Crystal	Space group	System	Functional	Shortest Cl-Si interatomic distance [Å]	Distance from Cl to the nearest ideal Ti lattice site (vacant) [Å]
TiSi₂ (titanium disilicide)	No. 63	Cl trapped at a vacancy of Ti, chlorine with 8 Si in its first coordination shell	r2SCAN meta-GGA	2.38	0.82